Simulation summary

- sulfur substituted for titanium at the (011) twin boundary in C54-structured TiSi$_{2}$, substituting on the most open Ti site, one solute atom per 1.13 nm², with a the shortest axis and c the longest: DFT (r2SCAN) (remark: not checked against measurements) energy of the segregated solute minus that of the solute on a substitutional site in bulk TiSi$_{2}$ -0.67 eV